DFT results

[DFT (r2SCAN)] MnIrCuGa in F-43m: ħω_p = 4.42 eV, root mean square (RMS) electron velocity on the Fermi surface = 5.81 ×10⁵ m/s, ρ0λ product = 15.4 ×10⁻¹⁶ Ω m²
[DFT (r2SCAN)] rhombohedral BaSr₃Zn₃ in R3̄m: ħω_p = 1.83 eV, root mean square (RMS) electron velocity on the Fermi surface = 2.52 ×10⁵ m/s, ρ0λ product = 40.8 ×10⁻¹⁶ Ω m², plasma frequency along the direction where it is lowest = 1.76 eV, ωp,max = 1.87 eV, ρλ product along the best axis = 39.1 ×10⁻¹⁶ Ω m²
[DFT (r2SCAN)] Mn7GaN2 in P4/mmm: ħω_p = 2.71 eV, root mean square (RMS) electron velocity on the Fermi surface = 2.79 ×10⁵ m/s, ρ0λ product = 21.3 ×10⁻¹⁶ Ω m², plasma frequency along the direction where it is lowest = 2.05 eV, ωp,max = 2.99 eV, ρλ product along the best axis = 17.4 ×10⁻¹⁶ Ω m²
[DFT (r2SCAN)] hexagonal PaPtBe in P6₃/mmc: ħω_p = 3.50 eV, root mean square (RMS) electron velocity on the Fermi surface = 3.34 ×10⁵ m/s, ρ0λ product = 14.2 ×10⁻¹⁶ Ω m², plasma frequency along the direction where it is lowest = 2.34 eV, ωp,max = 5.08 eV, ρλ product along the best axis = 7.01 ×10⁻¹⁶ Ω m²